Calculated properties

We ran rev-vdW-DF2 on BSe (boron monoselenide) [Fmm2] (remark: without LO-TO splitting) and found that its top zone-centre optical mode is 989 1/cm. We ran rVV10 on Cl6In2Zr [P-3m1] and found that its c13 is 11.59 GPa, its c33 is 34.70 GPa, its c44 is 1.03 GPa and its Poisson's ratio from the Hill-averaged bulk and shear moduli is 0.393. We ran PBEsol on CdCu2SeSiTe3 [Cm] and found that its lowest Γ-point phonon frequency excluding acoustic modes (imaginary reported as negative) is 41.98 1/cm. We ran PBEsol on ScInAl2N4 [C2/m] and found that its mean atomic volume is 10.1 A^3/atom.